Calculated properties

amorphous In-Ga-Zn oxide (In:Ga:Zn = 5:1:3), O atom (bonded to 4 In; 3.54 Å from the defect) at an O vacancy holding one H (charge -1; as H on metal; the missing O was bonded to 2 In and 2 Zn; nearest metals In at 1.6 Å, In at 2.0 Å, Zn at 2.1 Å, Zn at 3.2 Å and Zn at 3.5 Å) | r2SCAN (remark: not checked against measurements; a learned potential made the glass; metals trap two of the electrons, and in HSE06 such forms are almost never as stable as charge +1; without the cell's charged background, about 0.2 eV higher per unit of positive charge; with the core hole its sign may differ) | ΔE$_B$(O 1s, initial state) with respect to the pristine-film O average: -0.29 eV | initial-state oxygen 1s core-electron binding energy minus that of the same atom without the defect: -0.14 eV
rhodium at the (10-12)[1-210] symmetric tilt grain boundary in hcp ruthenium, one solute per 0.69 nm² of boundary area | RPBE (remark: only its sign in r2SCAN was checked against measurements) | Rice-Wang embrittlement energy per solute atom, signed negative for embrittlers and positive for cohesion enhancers, solute not redistributed after cleavage: -0.07 eV
gas-phase protolytic release of cyclopentadiene from CpRh(butadiene) by CH$_3$SH, leaving Rh(CH$_2$CHCHCH$_2$)(CH$_3$S) | ωB97X-D3(BJ) | r(Rh–S) for the bond formed in the first product: 2.24 angstrom | Mayer bond order (MBO) of the newly formed Rh–S bond in the first product: 0.87 | Rh Hirshfeld charge (first product): 0.26 e | r_H–C (new bond in product 2): 1.11 angstrom | H–C Mayer bond order in the second product (new bond): 0.92
amorphous mixed oxide of indium, gallium and zinc in the atomic proportions 4:1:1, O atom (bonded to 3 In and 2 Zn; 2.94 Å from the defect) at interstitial H (charge -1; as H on metal; nearest metals Zn at 1.7 Å, In at 1.9 Å, In at 3.1 Å, Zn at 3.2 Å and In at 3.2 Å) | HSE06 on r²SCAN geometries (remark: such values missed their lab check; a learned potential made the glass; usually not the lowest form at this charge) | C_Q(¹⁷O): 2.00 MHz
amorphous mixed oxide of indium, gallium and zinc in the atomic proportions 3:2:1, O atom (bonded to 2 In and 2 Ga at 1.85 to 2.22 Å), sample 4, generated by quenching, no defect introduced | r2SCAN (remark: such values missed their lab check; a learned potential made the glass) | C_Q(¹⁷O): 2.52 MHz | electric field gradient asymmetry parameter: 0.45
reaction Mo((CH3)3CN)2Cl2* + Al* → Mo((CH3)3CN)2Cl* + AlCl* on Mo(110) precovered with 14.3 Al per nm², lateral cell area: 1.75 nm² | rev-vdW-DF2 (remark: this method missed its lab check on clean surfaces' barriers; the clean surface was searched harder than the layer; the clean surface's cell may differ in width; the clean surface's value is doubtful) | transition-state energy relative to that on the clean surface, both referenced to the gas phase: 3.34 eV
Si(100)-(2×1):H with H–Si–Si–H dimers, N atom (in C4H12N2Sb; bonded to 2 C and Sb; one of 2 alike) of the adsorbed product of the step Si-H* + Sb(NMe2)3 → Si-Sb(NMe2)2* + HNMe2, coverage 0.85 × 10¹⁴ cm⁻² | r²SCAN on r²SCAN+rVV10 geometries (remark: the product may have lower forms; less sure, as electrons probably drifted into a level that the hole pulls down) | Bader atomic charge q(N) in the core-hole final state, hole charge counted: -1.19 e | screening electrons gained by the adsorbate with the core hole (Bader count, which overstates charge transfer): 0.30
the gas-phase ligand exchange RuCl4 + AlI3 → RuCl3I + AlClI2 | PW6B95-D3(BJ)//ωB97X-D3(BJ) (remark: not checked against measurements; a ground state's spin is unsure) | relative enthalpy ΔH of the singlet TS in step 2 of 2 at 298 K (separated reactants as zero): -95.7 kJ mol⁻¹
bare (-111) surface of monoclinic ZrO$_2$, S atom (in ClOS; bonded to O and Cl, and to O of the surface) of reacted SOCl2 (split into ClOS (on O and Zr) and Cl (on Zr)), coverage 0.75 × 10¹⁴ cm⁻² | r²SCAN ΔSCF on r²SCAN+rVV10 geometries (remark: not checked against measurements; other products may be lower; less sure, as electrons probably drifted into a level that the hole pulls down) | S 2p3/2 XPS chemical shift with respect to S bound to O and 2 Cl in gas-phase SOCl$_2$: -1.96 eV | final-state component of the S 2p3/2 core-level shift (CLS) vs. S bonded to O and 2 Cl in gas-phase SOCl$_2$: -1.99 eV
rutile titania (space group P4$_2$/mnm), titanium-site tantalum (Ta$_{\mathrm{Ti}}$), charge 0, spin 1/2, about C2v symmetry, nucleus: Ti with 6 O at 1.86 to 2.03 Å, 2.86 Å from the atom with the most spin, the lower in isotropic coupling's size of 2 such | PBEsol on HSE06 geometries (remark: hardly checked against measurements for such a metal; the defect's images may have set the spin's place; the orbital term is left out, and may be large) | dipolar hyperfine constant T for ⁴⁷Ti (A∥ = a$_{iso}$ + 2T): -1.58 MHz
(001) surface of SnF$_4$, reaction Sn(HCOO)2* + 2 F* → Sn vacancy + SnF2(HCOO)2(g) at a top Sn atom (originally bonded to 6 F), A = 1.65 nm² per surface cell | rev-vdW-DF2//r²SCAN+rVV10 (remark: not checked against measurements) | desorption energy of the etching product: 2.83 eV
short-circuited HfN(111)/Zn$_{0.67}$Mg$_{0.33}$O(0001)/HfN(111) capacitor with a wurtzite film and N-terminated electrodes, 8-cation-layer film, minority cations ordered in zigzag chains, NaCl-type HfN electrodes strained to the film's lattice, monodomain, sharp interfaces | PBEsol on r²SCAN+rVV10 geometries (remark: not checked against measurements; an electrode reconstructed; a band edge is near the Fermi level in r2SCAN+rVV10, so carriers may spill into the film) | out-of-plane E-field in the film (negative if depolarizing): -3.3 MV/cm
InSb (110) surface, otherwise clean, reaction C2H5* + H* → C2H6(g) (recombinative desorption) at two top atoms that face each other across a trough (In-C2H5 and Sb-H), lateral cell area of 1.80 nm² | transition-state theory on HSE06-D3(BJ)//r²SCAN+rVV10 (remark: r2SCAN+rVV10 missed its lab check on barriers) | log₁₀ of the first-order rate constant for barrier crossing at 300 °C, in s⁻¹: 5.1 | log₁₀ of the first-order rate constant for barrier crossing at 400 °C, in s⁻¹: 6.1 | log₁₀ of the first-order rate constant for barrier crossing at 500 °C, in s⁻¹: 6.9
a-Al$_2$O$_3$ functionalized with OH at 7.2 groups/nm², O atom (bonded to H and C; accepting an H bond from O, donating 2 H bonds to O) of intact adsorbed 2,2,6,6-tetramethyl-3,5-heptanedione (enol), coverage 0.45 × 10¹⁴ cm⁻² | r²SCAN ΔSCF on r²SCAN+rVV10 geometries (remark: its lab check passed, but had no case like this; one small patch, and a learned potential made the glass; the surface is metastable, as it has a lower form) | E$_B$(O 1s) (adsorbate-free surface E$_{vac}$ = 0, calibrated to one experimental line): 538.92 eV | O 1s BE shift from the substrate signal: 2.89 eV | initial-state O 1s chemical shift referenced to the substrate signal: 2.64 eV | final-state (screening) contribution to the O 1s binding energy shift from the substrate line: 0.25 eV
rutile stannic oxide, tin-site osmium (Os$_{\mathrm{Sn}}$), charge +3, spin 1/2, about D2h symmetry, nucleus: O with 1 Os at 1.85 Å and 2 Sn at 2.26 to 2.27 Å, 1.85 Å from the atom with the most spin, mean of 2 alike | DD-PBE0 on HSE06 geometries | a$_{iso}$(¹⁷O): 1.38 MHz | axial component of the ¹⁷O hyperfine tensor, (A∥ − A$_{iso}$)/2: 2.40 MHz | nuclear quadrupole coupling constant of ¹⁷O: -2.50 MHz | local spin population from Voronoi analysis: -0.019 electrons
B20-structured CoSi(001) / TiN(111) (N-terminated) coincidence interface containing interstitial B, areal solute density 1/1.15 nm⁻², commensurate 6:15 surface cells, θ = 0°, ε(TiN) = 1.5%, -2.4% | PBEsol (remark: the same calculation in r2SCAN missed its lab check; an idealized interface, with no sites tried inside the TiN; the interface was relaxed in a higher electronic state) | change in ideal work of separation per segregant atom, Rice-Wang thermodynamic model, segregant on the TiN fracture surface (negative if embrittling): -1.76 eV